Simulation summary

formula; case; theory; remark; Pb–Se bond length at 5-coordinated Pb [Å]; shortest Pb–S bond length for 5-coordinate Pb [Å]; max. Pb-S distance (Pb CN = 5) [Å]; Ge–S bond length at 5-coordinated Ge [Å]; shortest Ge–Se bond length for 5-coordinate Ge [Å]; max. Ge-Se distance (Ge CN = 5) [Å]
2D PbGeSSe sheet with the SnS prototype structure, Ge and Se on the upper face and Pb and S on the lower face; uniform polarization reversal at fixed lattice, at the transition state; r²SCAN+rVV10; not checked against measurements; 2.74; 2.89; 3.04; 2.37; 2.73; 3.20